First-principles data

Compound & Space group & Method & Result \\
\hline
Bi$_{2}$Hf$_{3}$Te$_{2}$ & C2/m, no. 12 & r2SCAN+rVV10 & hafnium 5d occupation number per atom 3.0; mean energy of the filled hafnium 5d states measured from the Fermi level -2.58 eV; bismuth 6s occupation number per atom 1.7; mean energy of the filled bismuth 6s states measured from the Fermi level -11.25 eV; bismuth 6p occupation number per atom 3.5; mean energy of the filled bismuth 6p states measured from the Fermi level -2.87 eV \\
SrTlPS$_{4}$ & Pnma, no. 62 & r2SCAN+rVV10 & thallium 6s occupation number per atom 1.9; mean energy of the filled thallium 6s states measured from the valence band edge -3.70 eV; thallium 6p occupation number per atom 0.9; phosphorus 3p occupation number per atom 2.8; sulfur 3p occupation number per atom 4.7; mean energy of the filled sulfur 3p states measured from the valence band edge -2.05 eV \\
ZnNbTi$_{4}$ & C2/m, no. 12 & DFT-r2SCAN & titanium 3d occupation number per atom 3.0; mean energy of the filled titanium 3d states measured from the Fermi level -1.21 eV; niobium 4d occupation number per atom 4.7; mean energy of the filled niobium 4d states measured from the Fermi level -1.60 eV; zinc 3d occupation number per atom 9.9; mean energy of the filled zinc 3d states measured from the Fermi level -7.00 eV \\
RhSc$_{8}$ & I4/mmm, no. 139 & DFT-r2SCAN & scandium 3d occupation number per atom 1.9; mean energy of the filled scandium 3d states measured from the Fermi level -1.07 eV; rhodium 4d occupation number per atom 8.4; mean energy of the filled rhodium 4d states measured from the Fermi level -2.75 eV \\
PtCo & C2/m, no. 12 & DFT-r2SCAN & cobalt 3d occupation number per atom 7.6; mean energy of the filled cobalt 3d states measured from the Fermi level -2.80 eV; platinum 5d occupation number per atom 9.0; mean energy of the filled platinum 5d states measured from the Fermi level -3.95 eV \\
jarosite-type NaV$_{3}$S$_{2}$O$_{14}$H$_{6}$ & - & r2SCAN+U & vanadium 3d occupation number per atom 3.1; mean energy of the filled vanadium 3d states measured from the valence band edge -2.14 eV; hydrogen 1s occupation number per atom 0.3; mean energy of the filled hydrogen 1s states measured from the valence band edge -7.36 eV; sulfur 3p occupation number per atom 1.2; mean energy of the filled sulfur 3p states measured from the valence band edge -8.11 eV \\
Mo$_{2}$Co$_{2}$NaO$_{10}$H$_{3}$ & C2/m, no. 12 & r2SCAN+U & hydrogen 1s occupation number per atom 0.3; mean energy of the filled hydrogen 1s states measured from the valence band edge -7.03 eV \\
GeTaF7 & P21/m & r2SCAN+rVV10 & fluorine 2p occupation number per atom 5.5; mean energy of the filled fluorine 2p states measured from the valence band edge -3.33 eV \\
Rb2PbGe2S6 & C2/c & r2SCAN+rVV10 & rubidium 4p occupation number per atom 6.0; mean energy of the filled rubidium 4p states measured from the valence band edge -10.11 eV; lead 6s occupation number per atom 2.0; mean energy of the filled lead 6s states measured from the valence band edge -6.36 eV; lead 6p occupation number per atom 1.4; germanium 4s occupation number per atom 1.2 \\
RbCsGeOSeS & C2/m, no. 12 & r2SCAN+rVV10 & cesium 5p occupation number per atom 6.0; mean energy of the filled cesium 5p states measured from the valence band edge -7.32 eV; rubidium 4p occupation number per atom 6.0; mean energy of the filled rubidium 4p states measured from the valence band edge -10.08 eV; germanium 4s occupation number per atom 0.9; mean energy of the filled germanium 4s states measured from the valence band edge -8.44 eV \\
C$_{6}$H$_{8}$Cl$_{2}$F$_{3}$N$_{3}$ & Cmcm, no. 63 & r2SCAN+rVV10 & carbon 2p occupation number per atom 2.2; mean energy of the filled carbon 2p states measured from the valence band edge -6.39 eV; hydrogen 1s occupation number per atom 0.4; mean energy of the filled hydrogen 1s states measured from the valence band edge -8.73 eV; nitrogen 2p occupation number per atom 3.8; mean energy of the filled nitrogen 2p states measured from the valence band edge -8.27 eV \\
SnZnP$_{4}$O$_{12}$ & C2/c, no. 15 & DFT-r2SCAN & zinc 3d occupation number per atom 10; mean energy of the filled zinc 3d states measured from the valence band edge -4.95 eV; tin 5s occupation number per atom 1.9; mean energy of the filled tin 5s states measured from the valence band edge -3.07 eV; tin 5p occupation number per atom 0.8; mean energy of the filled tin 5p states measured from the valence band edge -5.41 eV \\
CoFeAs$_{4}$ & P2/m, no. 10 & DFT-r2SCAN & iron 3d occupation number per atom 7.0; mean energy of the filled iron 3d states measured from the Fermi level -1.75 eV; cobalt 3d occupation number per atom 7.9; mean energy of the filled cobalt 3d states measured from the Fermi level -2.30 eV; arsenic 4s occupation number per atom 1.7; mean energy of the filled arsenic 4s states measured from the Fermi level -11.20 eV \\
Rb3Sr2PaSe6 & C2/m & r2SCAN+rVV10 & rubidium 4p occupation number per atom 6.0; mean energy of the filled rubidium 4p states measured from the valence band edge -10.10 eV; protactinium 6d occupation number per atom 2.8; protactinium 5f occupation number per atom 1.7; mean energy of the filled protactinium 5f states measured from the valence band edge -0.59 eV; selenium 4p occupation number per atom 5.0 \\
YMgZnGa & F-43m & DFT-r2SCAN & gallium 4p occupation number per atom 2.9; mean energy of the filled gallium 4p states measured from the Fermi level -2.65 eV \\
MnLiCs$_{2}$O$_{4}$ & Cmc2$_{1}$, no. 36 & r2SCAN+U & cesium 5p occupation number per atom 5.9; mean energy of the filled cesium 5p states measured from the valence band edge -7.79 eV; manganese 3d occupation number per atom 4.8; mean energy of the filled manganese 3d states measured from the valence band edge -4.23 eV; oxygen 2p occupation number per atom 5.0; mean energy of the filled oxygen 2p states measured from the valence band edge -2.76 eV \\
Ga$_{3}$V$_{4}$Nb$_{2}$N$_{3}$ & C2/c, no. 15 & DFT-r2SCAN & gallium 4p occupation number per atom 2.3; mean energy of the filled gallium 4p states measured from the Fermi level -3.96 eV; nitrogen 2p occupation number per atom 4.1; mean energy of the filled nitrogen 2p states measured from the Fermi level -6.35 eV \\
C8H16LiNO & P-1, triclinic & r2SCAN+rVV10 & hydrogen 1s occupation number per atom 0.6; mean energy of the filled hydrogen 1s states measured from the valence band edge -6.59 eV \\
2H-MoSe2 & P63/mmc & r2SCAN+rVV10 & molybdenum 4d occupation number per atom 5.2; mean energy of the filled molybdenum 4d states measured from the valence band edge -3.00 eV; selenium 4p occupation number per atom 4.2; mean energy of the filled selenium 4p states measured from the valence band edge -3.52 eV \\
La2Pd4In5 & Fmmm & DFT-r2SCAN & indium 5s occupation number per atom 1.0; mean energy of the filled indium 5s states measured from the Fermi level -6.10 eV; indium 5p occupation number per atom 2.1; mean energy of the filled indium 5p states measured from the Fermi level -2.91 eV \\
GaBi$_{3}$Te$_{6}$ & Cmc2$_{1}$, no. 36 & r2SCAN+rVV10 & bismuth 6s occupation number per atom 2.0; mean energy of the filled bismuth 6s states measured from the valence band edge -10.80 eV; bismuth 6p occupation number per atom 2.5; gallium 4s occupation number per atom 1.2; mean energy of the filled gallium 4s states measured from the valence band edge -7.07 eV; gallium 4p occupation number per atom 1.9 \\
ZnCo$_{2}$Sc$_{5}$ & I4/mcm, no. 140 & DFT-r2SCAN & scandium 3d occupation number per atom 1.9; mean energy of the filled scandium 3d states measured from the Fermi level -1.55 eV; cobalt 3d occupation number per atom 8.0; mean energy of the filled cobalt 3d states measured from the Fermi level -1.74 eV; zinc 3d occupation number per atom 9.9; mean energy of the filled zinc 3d states measured from the Fermi level -7.22 eV \\
La$_{6}$Sb$_{2}$As$_{3}$Se & C2/m, no. 12 & r2SCAN+rVV10 & lanthanum 5d occupation number per atom 1.9; lanthanum 4f occupation number per atom 0.2; mean energy of the filled lanthanum 4f states measured from the Fermi level -1.91 eV; antimony 5s occupation number per atom 1.5; mean energy of the filled antimony 5s states measured from the Fermi level -8.87 eV; antimony 5p occupation number per atom 3.7 \\
Al$_{2}$Ag$_{5}$Ba & Immm, no. 71 & DFT-r2SCAN & barium 5p occupation number per atom 6.0; mean energy of the filled barium 5p states measured from the Fermi level -13.60 eV; silver 4d occupation number per atom 9.8; mean energy of the filled silver 4d states measured from the Fermi level -5.01 eV; aluminum 3p occupation number per atom 2.7; mean energy of the filled aluminum 3p states measured from the Fermi level -2.46 eV \\
Sn$_{4}$AgCu & C2/c, no. 15 & DFT-r2SCAN & copper 3d occupation number per atom 9.7; mean energy of the filled copper 3d states measured from the Fermi level -3.62 eV; silver 4d occupation number per atom 9.8; mean energy of the filled silver 4d states measured from the Fermi level -5.19 eV; tin 5s occupation number per atom 1.7; mean energy of the filled tin 5s states measured from the Fermi level -6.83 eV \\
NH4NiWSe4 & P1 & r2SCAN+rVV10 & nitrogen 2p occupation number per atom 4.2; mean energy of the filled nitrogen 2p states measured from the valence band edge -10.10 eV; hydrogen 1s occupation number per atom 0.5; mean energy of the filled hydrogen 1s states measured from the valence band edge -10.10 eV; nickel 3d occupation number per atom 8.7; mean energy of the filled nickel 3d states measured from the valence band edge -2.00 eV \\
Mo$_{6}$V$_{5}$Ti & Immm, no. 71 & DFT-r2SCAN & titanium 3d occupation number per atom 2.9; mean energy of the filled titanium 3d states measured from the Fermi level -1.54 eV; vanadium 3d occupation number per atom 3.9; mean energy of the filled vanadium 3d states measured from the Fermi level -1.56 eV; molybdenum 4d occupation number per atom 5.4; mean energy of the filled molybdenum 4d states measured from the Fermi level -2.05 eV \\
PdNi$_{3}$Fe$_{4}$ & Pmma, no. 51 & DFT-r2SCAN & iron 3d occupation number per atom 6.7; mean energy of the filled iron 3d states measured from the Fermi level -3.01 eV; nickel 3d occupation number per atom 8.8; mean energy of the filled nickel 3d states measured from the Fermi level -2.25 eV; palladium 4d occupation number per atom 9.3; mean energy of the filled palladium 4d states measured from the Fermi level -3.88 eV \\
AlCu$_{2}$Br$_{6}$ & C2/m, no. 12 & r2SCAN+U+rVV10 & copper 3d occupation number per atom 9.7; mean energy of the filled copper 3d states measured from the valence band edge -2.43 eV; aluminum 3p occupation number per atom 1.5; bromine 4p occupation number per atom 5.4; mean energy of the filled bromine 4p states measured from the valence band edge -2.28 eV \\
Cu$_{4}$LaGe$_{2}$ & Cmmm, no. 65 & DFT-r2SCAN & lanthanum 5d occupation number per atom 2.3; mean energy of the filled lanthanum 5d states measured from the Fermi level -2.60 eV; lanthanum 4f occupation number per atom 0.2; mean energy of the filled lanthanum 4f states measured from the Fermi level -2.01 eV; copper 3d occupation number per atom 9.7; mean energy of the filled copper 3d states measured from the Fermi level -3.21 eV \\
FeMoV$_{4}$ & P4/mmm, no. 123 & DFT-r2SCAN & vanadium 3d occupation number per atom 3.9; mean energy of the filled vanadium 3d states measured from the Fermi level -1.60 eV; molybdenum 4d occupation number per atom 5.4; mean energy of the filled molybdenum 4d states measured from the Fermi level -2.22 eV; iron 3d occupation number per atom 6.8; mean energy of the filled iron 3d states measured from the Fermi level -2.60 eV \\
Ca$_{4}$Cs$_{3}$F$_{12}$ & Im-3m, no. 229 & DFT-r2SCAN & cesium 5p occupation number per atom 5.9; mean energy of the filled cesium 5p states measured from the Fermi level -4.12 eV; fluorine 2p occupation number per atom 5.8; mean energy of the filled fluorine 2p states measured from the Fermi level -0.68 eV \\